Computed values

PBEsol ΔSCF on r2SCAN geometries predicts that the Va_O-La_Zr complex in monoclinic ZrO₂ (charge +1, on the O site with 3 Zr at 2.05 to 2.16 Å, atom: O with 4 Zr at 2.12 to 2.41 Å, 2.2 Å from the defect) (remark: such values missed their lab check) has an O 1s XPS chemical shift vs. the equivalent site in the defect-free crystal of 0.59 eV and an O 1s binding energy minus its site-averaged value in the defect-free lattice of 0.82 eV. LAK ΔSCF on r2SCAN geometries gives an O atom (bonded to 1 Hf at 2.09 Å and 3 Ti at 2.12 to 2.19 Å; 1.3 Å outside the electrode's outer plane) in a stack of TiN(111)/a-HfO₂/TiN(111) stack with 5.2 extra O atoms per nm² (remark: atoms' shifts narrowly missed their lab check; one small model of the interface; the stack has a lower, rebuilt form; the shift's zero is unsure by a few tenths of an eV) an oxygen 1s binding energy minus its average over the amorphous HfO₂ region 3 to 5.5 Å away from the metal of -0.52 eV. HSE06 ΔSCF predicts that an O atom (bonded to 2 Zn at 1.97 to 2.04 Å and 1 In at 2.05 Å; 2.8 Å from the defect's centre; 5.5 Å into the amorphous InGaZn4O7 from the interface) at an O vacancy (charge +2; 5.5 Å into the amorphous InGaZn4O7 from the interface) in a stack of amorphous HfO2 on amorphous InGaZn4O7 (remark: atoms' shifts narrowly missed their lab check; one small model of the interface; includes a wider rearrangement of the stack) has a core-level shift (CLS) of O 1s from its mean binding energy inside the pristine (defect-free) amorphous InGaZn₄O₇ of 0.31 eV.